## V-Cr-Ir compound V2CrIr9 (space group P4/mmm, no. 123)
r2SCAN results
DOS spin polarization near EF: 31.90 %
arithmetic mean of the Voigt and Reuss shear moduli: 225.9 GPa
aggregate Young's modulus Y (VRH): 552.6 GPa
single-crystal elastic constant C11: 555.7 GPa
single-crystal elastic constant C12: 219.7 GPa
single-crystal elastic constant C13: 220.7 GPa

## Co-Pt-Al compound CoPt3Al2 (space group P4mm, no. 99)
r2SCAN results
remark: doubtful
DOS spin polarization near EF: -28.58 %
maximum local spin moment: 1.371 μB

## Sr2LuRuO6 (strontium lutetium ruthenium oxide) (space group P4/mmm, no. 123)
MVS results
remark: not the ground state; doubtful
DOS spin polarization near EF: 18.50 %

## Cr-Mg compound CrMg6 (space group Fm-3m, no. 225)
revTPSS results
remark: not the ground state; doubtful
DOS spin polarization near EF: -42.14 %

## Pd2Co3Pt2Ni (space group I-4m2), +1.5% biaxial strain in the (100) plane
BEEF-vdW results
DOS spin polarization near EF: -69.45 %
maximum local spin moment: 1.933 μB

## NpNi2Si2 (neptunium nickel silicide) (space group I4/mmm, no. 139), +2.25% equibiaxial strain in (110)
PBEsol results
remark: doubtful: the cell isn't fully relaxed
DOS spin polarization near EF: 23.13 %

## cubic Laves phase ErAl2
PBEsol results
DOS spin polarization near EF: -75.67 %
maximum local spin moment: 2.482 μB
lab value: ordered moment = 8.3 μB (C15, for Er, neutron diffraction)

## Fe-Mn-Ni compound FeMnNi3 (space group Cmcm, no. 63)
PBEsol results
DOS spin polarization near EF: -46.03 %
maximum local spin moment: 3.122 μB

## TiFe6Ge4Si2 (space group P6/mmm), +3% uniaxial strain along [1-100], other dimensions held
HSE06 results
DOS spin polarization near EF: 4.99 %

## MoTiS2Te2 (space group P-6m2)
rSCAN results
remark: doubtful: the smearing may have much effect on the result
DOS spin polarization near EF: 30.52 %
maximum local spin moment: 0.087 μB

## PbTi2HfO6 (lead titanium hafnium oxide) (space group Fm-3m, no. 225), under 8 GPa
LAK results
DOS spin polarization near EF: 62.57 %

## MnCr6Al6 (space group Immm)
LDA results
remark: doubtful
DOS spin polarization near EF: 6.83 %